First-principles data

ordered In0.5Ga0.5As, PKA on the Ga sublattice, single 14.3 eV PKA trajectory in CuAu-ordered zinc blende, 144-atom cell, T = 0 K, struck atom bonded to 4 As, kicked about 3° off [001] and 55° from the nearest bond, line passing 1.9 Å from the As atom 4.6 Å ahead by r2SCAN molecular dynamics -> closest Ga-In approach in the cell 2.89 Å, closest In-In approach in the cell 3.19 Å